First-principles data

formula & space group & system & functional & energy relative to the unstrained structure [meV atom⁻¹] & ⟨σ_∥⟩ (tension positive) [GPa] \\
\hline
ordered TiGaSn0.5Ge0.5 & P4mm & -1.2% biaxial strain in the (001) plane & MACE-MPA-0 (machine-learned potential) & 2.470 & -1.873 \\